{"compound": "low-density non-crystalline InGaZnO4 (mass density 4.75 g/cm³)", "system": "Zn atom (bonded to 4 O; 2.31 Å from the defect) at an O vacancy holding one H (charge -1; as H on metal; the missing O was bonded to 1 In and 2 Ga; nearest metals Ga at 1.6 Å, Ga at 1.8 Å, In at 2.3 Å, Zn at 3.2 Å and Zn at 3.2 Å)", "method": "HSE06 on r2SCAN geometries", "remark": "such values missed their lab check; a learned potential made the glass; metals trap two of the electrons, and in HSE06 such forms are almost never as stable as charge +1", "quadrupole coupling C_Q of ⁶⁷Zn [MHz]": 43.0}
{"compound": "α-quartz silicon(IV) oxide", "system": "P_Si–S_O center, defect charge -1, C1 point symmetry", "method": "r2SCAN", "remark": "further local modes may be missing", "mean distance from P to 3 O neighbours (for the defect's P) [Å]": 1.653, "net spin moment [μB]": 0}